- Pt2Se3S (P2/m): BEEF-vdW (remark: doubtful: it relaxed to a cell whose proportions differ from the given one's by over 8%) formation energy -0.3 eV atom⁻¹
- K2NaIrH6 (Fm-3m), -1.6% equibiaxial strain in (110): OFR2 strain energy 1.932 meV/atom, ⟨σ∥⟩ (tension positive) -1.315 GPa
- Li4CuBr5 (R3m): r²SCAN (remark: without LO-TO splitting) top zone-centre optical mode 372 1/cm
- CaYIr4 (F-43m): GGA-PBEsol formation energy -0.6 eV atom⁻¹
- NbNi2Mg (P4/mmm): DFT-LDA density of states within about 0.2 eV of the Fermi energy 0.759 states/eV per atom, avg. Fermi velocity vF 3.165 10⁵ m/s
- TiB3N4 (Pm): HSE calculated bandgap 0.0 eV
- BSi2Sb (I-42d): vdW-DF2 atomic volume 20 Å³/atom
- ScTaN2O (Ima2): r²SCAN (remark: without LO-TO splitting) top zone-centre optical mode 936 1/cm